compound & space group & case & theory & remark & result \\
\hline
ZrAuCu & P-6m2 & Pd substituting for Au, 6.25% Pd & HSE03 & - & D(E) averaged from about 0.4 eV below to about 0.4 eV above E$_F$ 0.574 states/eV per atom \\
CuLa$_2$Si & R3m, rhombohedral & neutral Si self-interstitial, 32-atom cell & r2SCAN meta-GGA & - & D(E) averaged from about 0.4 eV below to about 0.4 eV above E$_F$ 0.683 states/eV per atom \\
WTaS$_2$Se$_2$ & - & Se-site As (next to 1 Ta and 2 W) in a sheet, 1 in 12 & rMS-RPBEl & - & D(E) averaged from about 0.4 eV below to about 0.4 eV above E$_F$ 0.443 states/eV per atom \\
In$_5$ZnRh$_2$ & P4$_2$/m, tetragonal & neutral In vacancy (2-fold site), 32-atom cell & GGA-PBEsol & - & D(E) averaged from about 0.4 eV below to about 0.4 eV above E$_F$ 0.385 states/eV per atom \\
Sc$_4$PS$_4$ & I4/m, tetragonal & - & r2SCAN meta-GGA & - & D(E) averaged from about 0.4 eV below to about 0.4 eV above E$_F$ 0.305 states/eV per atom \\
Ag$_6$Pt$_7$ & R$\bar{3}$m, rhombohedral & neutral Ag vacancy (16-fold site), 52-atom cell & vdW-DF-cx & - & D(E) averaged from about 0.4 eV below to about 0.4 eV above E$_F$ 0.525 states/eV per atom \\
PdPt$_6$Ru & P4/mmm, tetragonal & neutral Pd vacancy, 32-atom cell & GGA-PBEsol & - & D(E) averaged from about 0.4 eV below to about 0.4 eV above E$_F$ 1.425 states/eV per atom \\
Fe3Ge & Fm-3m & Si substituting for Ge, 1 in 8 & r²SCAN+rVV10 & - & D(E) averaged from about 0.4 eV below to about 0.4 eV above E$_F$ 0.764 states/eV per atom; spin polarization around the Fermi energy -48.21 %; largest atomic spin magnetic moment 2.711 μB \\
hexagonal Laves phase Ru$_2$Y & - & - & r2SCAN meta-GGA & - & D(E) averaged from about 0.4 eV below to about 0.4 eV above E$_F$ 1.025 states/eV per atom \\
Pt$_3$Se$_4$ & I4$_1$/amd, tetragonal & - & GGA-PBEsol & - & D(E) averaged from about 0.4 eV below to about 0.4 eV above E$_F$ 0.353 states/eV per atom \\
TaHf$_2$Se$_3$Te$_3$ & Cm, monoclinic & - & r²SCAN+D3(BJ) & - & D(E) averaged from about 0.4 eV below to about 0.4 eV above E$_F$ 0.371 states/eV per atom \\
PdNi2Ag3In9 & P3m1 & neutral Ni vacancy (next to 3 Ag and 8 In), 45-atom cell & BEEF-vdW & - & D(E) averaged from about 0.4 eV below to about 0.4 eV above E$_F$ 0.333 states/eV per atom \\
Al$_2$CoIr$_2$MnTi$_2$ & P$\bar{4}$m2, tetragonal & Mn-site Re, 1 in 4 & BEEF-vdW & doubtful & D(E) averaged from about 0.4 eV below to about 0.4 eV above E$_F$ 0.461 states/eV per atom; spin polarization around the Fermi energy 50.27 %; net spin magnetisation per cell 0.280 μB; largest atomic spin magnetic moment 0.820 μB \\
Co5Ge & Cmmm & neutral Co vacancy (site 3 of 3), 36-atom cell & HSE06 hybrid DFT & doubtful: the cells may be in different spin or electronic states, so their differences needn't come from the stated change & D(E) averaged from about 0.4 eV below to about 0.4 eV above E$_F$ 0.263 states/eV per atom; spin polarization around the Fermi energy -7.65 %; net spin magnetisation per cell 51.12 μB; largest atomic spin magnetic moment 2.053 μB \\
Pd$_2$PtMg & P4/mmm, tetragonal & Pd-site Au, 1 in 16 & GGA-PBEsol & - & D(E) averaged from about 0.4 eV below to about 0.4 eV above E$_F$ 0.816 states/eV per atom \\
Bi$_2$NbCaO$_8$ & Cmmm, orthorhombic & - & r²SCAN+D3(BJ) & - & D(E) averaged from about 0.4 eV below to about 0.4 eV above E$_F$ 0.154 states/eV per atom \\
Zr2Sn & P4/nmm & Ga substituting for Sn, 1 in 8 & r²SCAN+D3(BJ)-ATM+SOC & - & D(E) averaged from about 0.4 eV below to about 0.4 eV above E$_F$ 0.788 states/eV per atom \\
V$_2$Ti$_4$C$_3$N$_3$ & P4mm, tetragonal & neutral Ti vacancy (site 2 of 4), 48-atom cell & DFT-LDA & - & D(E) averaged from about 0.4 eV below to about 0.4 eV above E$_F$ 0.414 states/eV per atom \\
Pt$_2$RhSc & P4/mmm, tetragonal & Sc-site Ta, 1 in 8 & SOGGA & - & D(E) averaged from about 0.4 eV below to about 0.4 eV above E$_F$ 0.714 states/eV per atom \\
MoNb$_2$Si$_2$ & P4/mbm, tetragonal & - & SCAN & - & D(E) averaged from about 0.4 eV below to about 0.4 eV above E$_F$ 0.565 states/eV per atom \\
Zn$_2$Rh$_2$Sr & Fmmm, orthorhombic & Zn-site Cd (5-fold site), 1 in 12 & HISS & - & D(E) averaged from about 0.4 eV below to about 0.4 eV above E$_F$ 0.316 states/eV per atom \\
Nb3Cu2 & I4/mmm & W substituting for Nb (next to 2 Cu and 12 Nb), 1 in 15 & HSE06 hybrid DFT & - & D(E) averaged from about 0.4 eV below to about 0.4 eV above E$_F$ 0.389 states/eV per atom \\
MgAuCu2 & P4/mmm & - & AM05 & - & D(E) averaged from about 0.4 eV below to about 0.4 eV above E$_F$ 0.307 states/eV per atom \\
WTa$_8$ & I4/mmm, tetragonal & neutral Ta vacancy (8-fold site), 27-atom cell & r²SCAN+D3(BJ)-ATM & - & D(E) averaged from about 0.4 eV below to about 0.4 eV above E$_F$ 1.126 states/eV per atom \\
TiCoScSi$_2$ & C2/m, monoclinic & - & HSE06 hybrid DFT & - & D(E) averaged from about 0.4 eV below to about 0.4 eV above E$_F$ 0.359 states/eV per atom \\
V$_2$Hf$_3$Se$_9$Te & P3m1, trigonal & vanadium-site Bi (next to 6 Se), 1 in 6 & vdW-DF-cx & - & D(E) averaged from about 0.4 eV below to about 0.4 eV above E$_F$ 0.370 states/eV per atom; spin polarization around the Fermi energy 62.27 %; net spin magnetisation per cell 4.462 μB; largest atomic spin magnetic moment 1.355 μB \\
PtPd$_4$Co$_4$Fe & Pmm2, orthorhombic & - & r2SCAN meta-GGA & - & D(E) averaged from about 0.4 eV below to about 0.4 eV above E$_F$ 0.796 states/eV per atom; spin polarization around the Fermi energy -64.78 %; largest atomic spin magnetic moment 3.221 μB \\
TaBSe & R$\bar{3}$m, rhombohedral & - & optB88-vdW & - & D(E) averaged from about 0.4 eV below to about 0.4 eV above E$_F$ 0.199 states/eV per atom \\
Sr2Pd4Zn3Al & P-4m2 & In substituting for Al, 1 in 4 & r²SCAN+SOC & - & D(E) averaged from about 0.4 eV below to about 0.4 eV above E$_F$ 0.394 states/eV per atom \\
Mo$_3$TiS$_5$Se$_3$ & Cm, monoclinic & - & vdW-DF3-opt1 & - & D(E) averaged from about 0.4 eV below to about 0.4 eV above E$_F$ 0.332 states/eV per atom \\
GaAg$_3$Au$_{12}$ & P4/mmm, tetragonal & - & GGA-PBEsol & - & D(E) averaged from about 0.4 eV below to about 0.4 eV above E$_F$ 0.318 states/eV per atom \\
AlGaZnSc & Pmmm, orthorhombic & - & SG4 & - & D(E) averaged from about 0.4 eV below to about 0.4 eV above E$_F$ 0.318 states/eV per atom \\